r²SCAN predicts that LaMg5Rh6 (space group Cmmm) has an optical absorption per unit volume of a small spherical particle in water between 400 and 700 nm of 20 μm²/μm³ and an optical absorption per unit volume of a small spherical particle in water between 700 and 1350 nm of 5.1 μm²/μm³. r²SCAN predicts that Hf2Pd9Al (space group P4/mmm) has an optical absorption per unit volume of a small spherical particle in water between 400 and 700 nm of 8.7 μm²/μm³ and an optical absorption per unit volume of a small spherical particle in water between 700 and 1350 nm of 2.4 μm²/μm³. r²SCAN gives VCrAl (space group P3m1) an optical absorption per unit volume of a small spherical particle in water between 400 and 700 nm of 9.6 μm²/μm³ and an optical absorption per unit volume of a small spherical particle in water between 700 and 1350 nm of 4.9 μm²/μm³. r²SCAN predicts that CaRhPtGa2 (space group P4/nmm) has an optical absorption per unit volume of a small spherical particle in water between 400 and 700 nm of 22 μm²/μm³ and an optical absorption per unit volume of a small spherical particle in water between 700 and 1350 nm of 5.2 μm²/μm³. r²SCAN gives Mg2Rh3Ge (space group Cmmm) an optical absorption per unit volume of a small spherical particle in water between 400 and 700 nm of 18 μm²/μm³ and an optical absorption per unit volume of a small spherical particle in water between 700 and 1350 nm of 5.8 μm²/μm³. r²SCAN predicts that BaPd2Al9 (space group P6/mmm) has an optical absorption per unit volume of a small spherical particle in water between 400 and 700 nm of 9.8 μm²/μm³ and an optical absorption per unit volume of a small spherical particle in water between 700 and 1350 nm of 3.8 μm²/μm³. r²SCAN gives Zr9W4Ni (space group P63/mmc) an optical absorption per unit volume of a small spherical particle in water between 400 and 700 nm of 13 μm²/μm³ and an optical absorption per unit volume of a small spherical particle in water between 700 and 1350 nm of 3.9 μm²/μm³. r²SCAN predicts that Mo9Se11 (space group P6_3/m) has an optical absorption per unit volume of a small spherical particle in water between 400 and 700 nm of 9.2 μm²/μm³ and an optical absorption per unit volume of a small spherical particle in water between 700 and 1350 nm of 4.6 μm²/μm³. r²SCAN gives BaHg4F12 (space group Im-3m) an optical absorption per unit volume of a small spherical particle in water between 400 and 700 nm of 4.4 μm²/μm³ and an optical absorption per unit volume of a small spherical particle in water between 700 and 1350 nm of 42 μm²/μm³. r²SCAN predicts that Sc3Pt3Al2 (space group P6_3/mcm) has an optical absorption per unit volume of a small spherical particle in water between 400 and 700 nm of 18 μm²/μm³ and an optical absorption per unit volume of a small spherical particle in water between 700 and 1350 nm of 6.2 μm²/μm³. r2SCAN+rVV10 gives BaSrPdAl (space group R3m) an optical absorption per unit volume of a small spherical particle in water between 400 and 700 nm of 50 μm²/μm³ and an optical absorption per unit volume of a small spherical particle in water between 700 and 1350 nm of 7.3 μm²/μm³. r²SCAN gives MnRh4Ir (space group Cmmm) an optical absorption per unit volume of a small spherical particle in water between 400 and 700 nm of 7.5 μm²/μm³ and an optical absorption per unit volume of a small spherical particle in water between 700 and 1350 nm of 2.0 μm²/μm³. r²SCAN gives ScAgAl (space group P-62m) an optical absorption per unit volume of a small spherical particle in water between 400 and 700 nm of 18 μm²/μm³ and an optical absorption per unit volume of a small spherical particle in water between 700 and 1350 nm of 4.6 μm²/μm³. r²SCAN gives YbRhIn4 (space group Pmma) an optical absorption per unit volume of a small spherical particle in water between 400 and 700 nm of 12 μm²/μm³ and an optical absorption per unit volume of a small spherical particle in water between 700 and 1350 nm of 3.4 μm²/μm³. r²SCAN gives Ga2Al (space group P4/mmm) an optical absorption per unit volume of a small spherical particle in water between 400 and 700 nm of 6.9 μm²/μm³ and an optical absorption per unit volume of a small spherical particle in water between 700 and 1350 nm of 1.2 μm²/μm³. r²SCAN gives BaRhGa2 (space group Pmmn) an optical absorption per unit volume of a small spherical particle in water between 400 and 700 nm of 26 μm²/μm³ and an optical absorption per unit volume of a small spherical particle in water between 700 and 1350 nm of 6.1 μm²/μm³. r²SCAN predicts that Sr2Au2Sn (space group Immm) has an optical absorption per unit volume of a small spherical particle in water between 400 and 700 nm of 27 μm²/μm³ and an optical absorption per unit volume of a small spherical particle in water between 700 and 1350 nm of 4.0 μm²/μm³. r2SCAN+rVV10 predicts that CaZnSb2 (space group I4/mmm) has an optical absorption per unit volume of a small spherical particle in water between 400 and 700 nm of 7.3 μm²/μm³ and an optical absorption per unit volume of a small spherical particle in water between 700 and 1350 nm of 9.7 μm²/μm³. r²SCAN gives Ca3MgCu3 (space group Cmcm) an optical absorption per unit volume of a small spherical particle in water between 400 and 700 nm of 42 μm²/μm³ and an optical absorption per unit volume of a small spherical particle in water between 700 and 1350 nm of 3.6 μm²/μm³. r²SCAN predicts that La3Rh4Bi2Sb2 (space group P-3m1) has an optical absorption per unit volume of a small spherical particle in water between 400 and 700 nm of 16 μm²/μm³ and an optical absorption per unit volume of a small spherical particle in water between 700 and 1350 nm of 5.5 μm²/μm³. r²SCAN gives BaRh2P2 (space group C2/c) an optical absorption per unit volume of a small spherical particle in water between 400 and 700 nm of 20 μm²/μm³ and an optical absorption per unit volume of a small spherical particle in water between 700 and 1350 nm of 5.8 μm²/μm³. r²SCAN predicts that SrMgRuGa2 (space group P4/mmm) has an optical absorption per unit volume of a small spherical particle in water between 400 and 700 nm of 10 μm²/μm³ and an optical absorption per unit volume of a small spherical particle in water between 700 and 1350 nm of 3.0 μm²/μm³. r²SCAN gives CaIn3 (space group P6_3/mmc) an optical absorption per unit volume of a small spherical particle in water between 400 and 700 nm of 13 μm²/μm³ and an optical absorption per unit volume of a small spherical particle in water between 700 and 1350 nm of 2.1 μm²/μm³. r²SCAN gives Ba2SrAu6 (space group P6/mmm) an optical absorption per unit volume of a small spherical particle in water between 400 and 700 nm of 22 μm²/μm³ and an optical absorption per unit volume of a small spherical particle in water between 700 and 1350 nm of 13 μm²/μm³.